Simulation summary

Within DFT (r2SCAN), substitutional magnesium on an tantalum site in a-Ta$_{40}$W$_{35}$Si$_{25}$ (site-averaged) (remark: not checked against measurements; a learned potential made the glass; only 1 site gave a value; sites were chosen for an easy hop of the host's atom) is found to have a binding energy to a neighbouring Ta vacancy (positive if they attract) of 0.33 eV, a barrier to hop into a neighbouring Ta vacancy of 0.16 eV and an activation energy of the vacancy hop relative to Ta's own (barrier difference less binding) of -1.58 eV.